Computed values

r2SCAN on HSE06 geometries run on 4H-silicon carbide (P63mc, no. 186), Ga-on-Si substitution complexed with an O-on-C substitution, 4H polytype, charge 0, spin 1/2, on the hexagonal site of Si and the quasi-cubic site of C, about C1 symmetry, nucleus: Si with 4 C at 1.88 to 1.89 Å, 2.9 Å from the atom with the most spin (remark: the isotropic part lacks core polarization) finished: ²⁹Si isotropic hyperfine coupling constant = -32.7 MHz, A_dip(²⁹Si) (A∥ = A_iso + 2A_dip) = -1.38 MHz